## reaction Rh(C2H4)2(acac)(g) + 47/4 O2(g) → Rh(s) + 9 CO2(g) + 15/2 H2O(g), acac: acetylacetonate
optB88-vdW//rev-vdW-DF2 results
remark: this method missed its lab check, putting depositions too far uphill
electronic energy change of the reaction, ΔE: -49.04 eV
Δ<sub>r</sub>G at 200 °C, p<sub>i</sub> = 1 bar for every gas: -51.03 eV
Δ<sub>r</sub>G at 300 °C, p<sub>i</sub> = 1 bar for every gas: -51.49 eV
Δ<sub>r</sub>G at 400 °C, p<sub>i</sub> = 1 bar for every gas: -51.95 eV

## bare monoclinic HfO2(001), surface Hf atom (bonded to 5 O, and to O of the adsorbate; 1.1 Å below the adsorbate-free surface's top heavy atom; one of 2 alike) beside intact adsorbed RuO4, coverage 0.95 per nm²
PBEsol ΔSCF on r2SCAN+rVV10 geometries results
remark: its lab check passed, but had no case like this; the surface is metastable, as it has a lower form; a bond of the surface opens; less sure for a transition metal in a compound
Hf 4f7/2 core-level shift with respect to the substrate line: -0.02 eV

## gaseous SnF4(C2H4), name: (ethylene)tetrafluorotin
binary-encounter-Bethe (BEB) theory on Hartree-Fock orbitals with an ωB97M-V threshold results
remark: this method missed its lab check
total electron-impact ionization cross section at the peak: 10.7 Å²

## gas-phase ion-pair formation e⁻ + YCl3(NMe3) → YCl3⁻ + NMe3⁺ + e⁻
r2SCAN-D4//ωB97X-D3(BJ) results
remark: not checked against measurements
thermochemical threshold E<sub>th</sub>(0 K): 7.58 eV

## amorphous In-Ga-Zn oxide (In:Ga:Zn = 4:1:1), O atom (bonded to 3 In and 1 Zn; 2.77 Å from the defect) at an O vacancy holding two H (charge +2; as one H on metal and a hydroxyl; the missing O was bonded to 3 In and 1 Zn; nearest metals In at 2.1 Å, In at 2.3 Å, Zn at 2.3 Å, In at 2.6 Å and Ga at 3.3 Å)
r2SCAN meta-GGA results
remark: such values missed their lab check; a learned potential made the glass
¹⁷O quadrupole coupling constant (C_Q): 2.30 MHz
asymmetry parameter of the nuclear quadrupole interaction: 0.58

## wurtzite GaN, B replacing Ga neighboring As replacing N, charge +1, spin 1/2, about Cs symmetry, nucleus: Ga with 3 N at 1.92 to 1.93 Å and 1 As at 2.31 Å, 2.31 Å from the atom with the most spin, mean of 2 alike
r2SCAN on HSE06 geometries results
⁶⁹Ga nuclear quadrupole coupling eQV_zz/h: 11.4 MHz
spin-up minus spin-down electron count in the atom's Voronoi cell: 0.012 electrons

## wurtzite CdS (space group P6<sub>3</sub>mc), Pd replacing Cd, Δμ<sub>i</sub> = 0 for all elements, relative to the elemental phases
HSE06 hybrid DFT results
remark: a hybrid suits this metal reservoir poorly; not checked against measurements
defect formation energy at mid-gap: 2.24 eV
energetically most favorable charge state, Fermi level halfway between VBM and CBM: 0.00 e
formation energy in the +1 charge state with the Fermi level at the valence band maximum: 1.75 eV
formation energy in the 0 charge state with the Fermi level at the valence band maximum: 2.24 eV
formation energy in the -1 charge state with the Fermi level at the valence band maximum: 3.76 eV

## CdTe (F-43m) with P on 1.56% of the Te sites (2.3×10²⁰ cm⁻³), periodic array of neutral dopants, at the undoped r2SCAN+rVV10 lattice, no spin-orbit coupling
TASK on r2SCAN geometries results
remark: not checked against measurements
doped-to-undoped band velocity ratio at the Fermi surface, corrected for supercell band folding: 0.96
spectral weight of the band crossing E<sub>F</sub> after unfolding: 92 %
proportion of the band's wavefunction weight on P sites at E = E<sub>F</sub>: 3.7 %
host band weight on the substitution site before doping (at the Fermi surface): 1.3 %